Computed values

We ran r²SCAN+D3(BJ) on a 2D slab of ZrSn2Se6 [P-31m, trigonal] (1L nanosheet) and found that its ionization energy is 6.43 eV.

We ran BEEF-vdW on the (11-20) surface of NbCuSe2 [P63mc] (8.8 Å film) and found that its ionization energy is 4.65 eV.

When the (1 0 0) NaAuI3 surface [C2/m, monoclinic] (11.0 Å thick film) is calculated with mBEEF, the ionization energy is 6.09 eV.

We ran r²SCAN on the (1 0 0) Cs4TeHI surface [I4mm, tetragonal] (5.6 Å thick film) and found that its ionization energy is 2.93 eV.